aqueous-phase [Pb(H₂PO₄)(H₂O)₄]+, roughly square pyramidal, singlet, ligand bound by 1 phosphoryl O, protonated at phosphoryl O ×2; ligand, in any protonation state: phosphate; B3LYP-D4/C-PCM with no outer waters; bond length from Pb to the ligand's phosphoryl O: 2.394 Å; shortest bond length from Pb to water: 2.608 Å; longest bond length from Pb to water: 2.636 Å